Calculated properties

According to a learned potential, harmonic, on a structure that the potential relaxed and DFT didn't, the sodium strontium tin sulfide Na₂SrSnS₄ [Fmm2] has a lowest Γ-point optical phonon frequency from a machine-learned potential (negative if imaginary) of 54 cm⁻¹, a highest zone-centre mode wavenumber from an ML force field neglecting LO/TO splitting of 366 cm⁻¹, a phonon ω_min over cell-doubling q (ML potential, < 0 if imaginary) of 22 cm⁻¹, a largest imaginary phonon frequency from a machine-learning potential (given as negative, 0 if none) of 0 cm⁻¹, a maximum phonon frequency (machine-learning potential) of 397 cm⁻¹ and an average phonon frequency from a machine-learning interatomic potential of 179 cm⁻¹.